Simulation summary

crystal  symmetry  system  method  remark  result
wurtzite ZnS doped with 8.33% Cd on the cation sites  -  zero pressure, one Zn$_{44}$Cd$_{4}$S$_{48}$ SQS  HSE06  not checked against measurements  electromechanical coupling coefficient k_t² 0.3 %
bare cubic TaN(100), distorted  -  surface Ta atom (bonded to 5 N, and to O of the adsorbate; 0.4 Å below the adsorbate-free surface's top heavy atom) beside reacted SiMe3(OMe) (split into C3H9Si (on N) and CH3O (on Ta)), coverage 0.65 per nm²  r2SCAN on r2SCAN+rVV10 geometries  the thin slab distorts; the surface is metastable, as it has a lower form; other products may be lower  initial-state Bader charge of Ta (no core hole) 2.04 e; atoms-in-molecules (AIM) charge on Ta with the core vacancy present and its charge counted 1.56 e
amorphous In-Ga-Zn-O (In:Ga:Zn = 1:2:1)  -  O atom (of those within 4 Å) whose 1s level changes most at an O vacancy (charge +2)  r2SCAN with a full core hole  such values missed their lab check; a learned potential made the glass; some sites aren't minima in HSE06; some sites include a lasting rearrangement of the glass  ⟨ΔE$_{centroid}$⟩ (O K-edge XAS, same atom with defect minus without, mean over 34 sites) -0.13 eV; lowest value over 34 sites of the oxygen K-edge X-ray absorption centroid shift, referenced to the same atom without the defect -0.63 eV; maximum signed shift among 34 sites of the O K-edge NEXAFS centroid from that of the same atom in the defect-free cell 0.83 eV; standard deviation (1σ) of the O K-edge absorption centroid shift over 34 sites 0.30 eV; 6-site average of the K-edge NEXAFS centroid shift for O bonded to 2 Ga and 1 Zn, with respect to the same atom in the defect-free cell -0.08 eV; 3-site average of the K-edge NEXAFS centroid shift for O bonded to 2 Ga and 2 Zn, with respect to the same atom in the defect-free cell -0.37 eV
indium gallium oxide (amorphous, 1 In per 2 Ga)  -  O atom (bonded to 3 In and 1 Ga; to 2 In and 1 Ga without the defect; 2.84 Å from the defect) at an O vacancy with one H 3.6 Å away (charge -1; as H on metal; the missing O was bonded to 1 In and 2 Ga; the metals nearest to the vacant site are In at 1.5 Å, Ga at 1.7 Å, In at 2.5 Å, Ga at 3.0 Å and Ga at 3.3 Å)  r2SCAN  such values missed their lab check; a learned potential made the glass; metals trap two of the electrons, and in HSE06 such forms are almost never as stable as charge +1  electric quadrupole coupling constant C_Q of the O-17 nucleus -1.56 MHz; asymmetry η$_{Q}$ of the quadrupole coupling tensor 0.75
amorphous In-Ga-Zn oxide (In:Ga:Zn = 1:1:2)  -  O atom (neighbours Zn at 1.95 Å (which has 4 O), Zn at 2.00 Å (4 O), Zn at 2.04 Å (4 O), Zn at 2.07 Å (4 O)), defect-free, quenched sample 6, 1 eV broadening, energy scale calibrated to ZnO's measured peak  LAK with a full core hole on r2SCAN geometries  such values missed their lab check; a learned potential made the glass  oxygen K-edge photoabsorption onset (defined by σ reaching 0.25 Mb) 531.75 eV; E$_{centroid}$ (O K-edge XAS, 528–548 eV) 538.12 eV; O K-edge NEXAFS peak position (1st of 2) 533.6 eV; E$_{peak}$ (O K-edge XAS, 2nd of 2 peaks) 540.6 eV
α-cristobalite SiO$_{2}$(101) with a single-silanol density of 4.9 nm⁻²  -  band of the symmetric Mo-Cl stretch of Cl bonded to Mo (one mode per cell) at the reacting site before the step O-MoCl4* + SiH4 → O-MoHCl3* + SiH3Cl (earlier: MoCl5 binds at O-H and loses Cl as HCl), lateral cell size 1.6 nm²  rev-vdW-DF2  -  average length of the bonds undergoing the stretching vibration 2.262 Å
InGaZnO$_{4}$ (IGZO)  P2/m  complex formed by F at an interstitial site and F at an interstitial site (F$_\text{i}$–F$_\text{i}$), ordered-cation model, N↑ − N↓ equivalent to 0 μB at q = 0 and 1 μB at q = -1, q = 0 not in its lowest-energy configuration but a metastable one  DD-r2SCAN  it has rearranged away from the named sites; one charge is never the lowest (negative U)  ΔQ in the one-dimensional configuration coordinate diagram (0/-1) 10.51 amu^½ Å; maximum displacement of any atom between the q = 0 and q = -1 geometries 1.76 Å
indium gallium oxide (amorphous, 1 In per 5 Ga)  -  O atom (bonded to 3 Ga at 1.84 to 2.05 Å), non-defective cell, melt-quench realization 3  LAK on r2SCAN geometries  such values missed their lab check; a learned potential made the glass  electric quadrupole coupling constant C_Q of the O-17 nucleus 4.40 MHz
4H-SiC  P63mc  Hg on Si's site, 4H polytype, charge +1, spin 3/2, on the hexagonal site of Si, about C3v symmetry, nucleus: C with 4 Si at 1.88 to 1.89 Å, 2.88 Å from the atom with the most spin, mean of 6 alike  HSE06  -  isotropic HFCC for ¹³C 3.77 MHz; ¹³C anisotropic hyperfine parameter b (A∥ = a + 2b) 1.57 MHz; Voronoi atomic spin population ρ 0.042 electrons; site-projected net spin of s character (PAW sphere) 0.002 electrons; p-projected spin magnetization within the atom's PAW sphere 0.024 electrons
α-aluminum oxide  R$\bar{3}$c  complex formed by a substitutional Ca impurity at the Al site and an Al vacancy (Ca$_\text{Al}$–V$_\text{Al}$), charge -3, spin 1/2, about C1 symmetry, nucleus: Al with 6 O at 1.83 to 1.97 Å, part of the defect, 3.7 Å from the atom with the most spin  HSE06  -  e²qQ/h of ²⁷Al -6.87 MHz; asymmetry of the EFG tensor 0.78; Voronoi atomic spin population ρ 0.000 electrons
gallium zinc oxide (amorphous, 2 Ga per 1 Zn)  -  Zn atom (bonded to 4 O; 2.93 Å from the defect) at an O vacancy holding one H (charge +1; as H on metal; the missing O was bonded to 3 Ga; nearest metals Ga at 1.7 Å, Ga at 2.1 Å, Ga at 3.0 Å, Ga at 3.0 Å and Zn at 3.1 Å)  r2SCAN  not checked against measurements; a learned potential made the glass; without the cell's charged background, about 0.2 eV higher per unit of positive charge; with the core hole its sign may differ  Zn 1s binding energy shift without final-state effects, relative to the Zn average in the defect-free film 0.07 eV; ΔE$_{B}$(Zn 1s, initial state) with respect to the same site in the defect-free cell 0.02 eV
otherwise H-covered Si(110)  -  band of the Si-H stretch of SiH bonded to three Si (3 modes per cell) beside the reacting site before the step SiHCl3(g) → SiHCl2* + Cl* (at two bonded surface atoms (bare Si and bare Si)), 1.3 nm² cell  rev-vdW-DF2  -  average length of the bonds undergoing the stretching vibration 1.507 Å
zeta-niobium(V) oxide  -  substitutional Zn impurity at the Nb site (Zn$_\text{Nb}$), chemical potentials referenced to the elemental phases  r2SCAN with HSE06 band edges  not checked against measurements  ΔH$_{f}$ (E$_{F}$ = E$_{VBM}$ + E$_{g}$/2) 8.01 eV; defect charge state q (E$_{F}$ at midgap) -3 e
thermal Cu ALD on Cu(111) with Cu(hfac)(vtms) as the precursor and H$_{2}$O$_{2}$ as the co-reactant  -  doses: 10 Pa for 2 s then 100 Pa for 10 s, with 5 s purges, hfac: hexafluoroacetylacetonate, vtms: vinyltrimethylsilane, SiC5H12  a mean-field microkinetic model on rev-vdW-DF2 (worse than guessing on published processes)  this model missed its lab check; a ligand's loss in the gas isn't simulated, so a lack of growth or a window may be false; the model has no sink for the precursor's carbon, so any that stays limits growth; saturation is unsure, as dense layers rebuild the surface; self-limited growth, with solid Cu2O favoured  net areal density of Cu atoms added per cycle at 200 °C 0.67 atoms/nm²
the gas-phase dissociative electron attachment e⁻ + Ti(SiMe3)(OMe)3 → Ti(OMe)3 + SiMe3⁻  -  -  ωB97M-V//ωB97X-D3(BJ)  not checked against measurements  thermochemical threshold at 0 K 1.06 eV
bare (10$\bar{1}$0) surface of AlN  -  ordered monolayer of the carboxylic acid C12H25NO2 (R-COOH → RCOO* + H*, R = 11-aminoundecyl, H* on a surface anion), molecular coverage 2.59 nm⁻², 2 per periodic cell  rev-vdW-DF2  -  number of gauche defects in the tails 0 per cell; average number of molecule–surface bonds 2 per molecule; average O–Al bond length (molecule–surface) 1.88 Å
indium zinc oxide (amorphous, 1 In per 3 Zn)  -  O atom (bonded to 3 In and 1 Zn; 3.88 Å from the defect) at interstitial H (charge -1; as a hydroxyl; nearest metals Zn at 2.4 Å, Zn at 2.9 Å, In at 2.9 Å, Zn at 2.9 Å and In at 3.0 Å)  HSE06 on r2SCAN geometries  such values missed their lab check; a learned potential made the glass; it may ionize in a larger cell; metals trap two of the electrons, and in HSE06 such forms are almost never as stable as charge +1; includes a lasting rearrangement of the glass  electric quadrupole coupling constant C_Q of the O-17 nucleus 4.25 MHz
Cu(cyclo[CH2CH2CHCHCH2CHCHCH])(hfac) adsorbed on Al/Cu-terminated η2-CuAl(001) (axes b < c < a)  -  hfac: hexafluoroacetylacetonate  r2SCAN+rVV10//rev-vdW-DF2  the same calculation in rev-vdW-DF2 missed its lab check; close to its periodic image, so may depend on the cell's size  ΔE$_{f}$ (vs. Cu(s), CH$_{4}$(g), H$_{2}$O(g), HF(g), H$_{2}$(g)) 16.16 eV
the aqueous cleavage of the W-O bond of WO2(OH)-OWO2OH (a cluster model of WO3) by acid hydrolysis with H3O⁺  -  3 further explicit waters, etchant at 1 mol/L, hydrolysis  PBE0-D3(BJ)/SMD//B3LYP-D4  this method missed its lab check; includes the metal's uptake of water; the metal may hold too few waters; forms with a further bridge, which can be much lower, were left out  free energy of the pre-reaction complex with respect to the isolated reactants at 25 °C 2.0 kJ mol⁻¹; transition-state Gibbs energy with respect to the separated reactants (W–O scission, 25 °C) 37.1 kJ mol⁻¹
reaction Ru(cymene)(chd)* → Ru(cyclo[C(CH(CH2)(CH3))CHCHC(CH3)CHCH])(chd)* + H* on Ru(10-15) precovered with 11.8 H per nm²  -  1.69 nm² cell, chd: 1,3-cyclohexadiene, cymene: p-cymene  harmonic transition-state theory on r2SCAN+rVV10//rev-vdW-DF2  the same calculation in rev-vdW-DF2 missed its lab check on clean surfaces' barriers; an adsorbate's ring lies on the surface, and has nearly left its metal; an adsorbed state may be short-lived; it may split as it lands; the barrier may be far too high, as the path may not begin at the reactant's lowest pose; may be too fast, as any rise to the separated fragments isn't counted  decadic logarithm of the forward rate coefficient in s⁻¹ at 200 °C 0.0; decadic logarithm of the forward rate coefficient in s⁻¹ at 300 °C 2.0; decadic logarithm of the forward rate coefficient in s⁻¹ at 400 °C 3.5
C-type scandia  -  interstitial Ge diffusion, path: the lowest for long-range travel, charge +4  DD-r2SCAN  not checked against measurements  barrier height for migration 1.94 eV; activation volume for migration (positive when the barrier increases with pressure) 5.6 Å3; rate of change of the diffusion barrier with equibiaxial tensile strain in the (001) plane, lowest value over orientations -287 meV/%; rate of change of the diffusion barrier with equibiaxial tensile strain in the (001) plane, highest value over orientations 65 meV/%; min. dE_m/dε over orientations (uniaxial stress ∥ [110], tensile ε > 0) -202 meV/%; max. dE_m/dε over orientations (uniaxial stress ∥ [110], tensile ε > 0) 119 meV/%
beta-silicon nitride  -  complex formed by a substitutional Ge impurity at the Si site and a substitutional Hf impurity at the Si site (Ge$_\text{Si}$–Hf$_\text{Si}$), ground-state configuration in each charge state  r2SCAN  the pair may not be bound; not checked against measurements  lowest eigenvalue of the elastic dipole tensor in charge state 0 (positive for lattice expansion) 19.4 eV; median of the three elastic dipole tensor eigenvalues for the defect with charge 0 (positive when the crystal tends to expand) 26.8 eV; largest principal value of the elastic dipole tensor in charge state 0 (positive for lattice expansion) 31.3 eV
third transition state in the aqueous cleavage of the Si-O bond of Si(OSiH3)3-OH (a cluster model of SiO2) by water (helped by H2PO4⁻)  -  3 further explicit waters, etchant at 1 mol/L, associative path; at this point: H transfer  ωB97M-V/SMD//B3LYP-D4  -  Si-O Wiberg bond order (bond to the leaving group) 0.52; q$_{IAO}$(central Si) 1.85 e; IAO charge q(O) of the leaving atom -0.81 e
single Pt adatom on the diamond(111)–H surface at full termination, one H per top C site  -  -  PBEsol  the same calculation in r2SCAN+rVV10 missed its lab check on metal adatoms; it has partly or wholly broken a bond of the surface  adatom binding energy relative to the free atom (negative = bound) -2.985 eV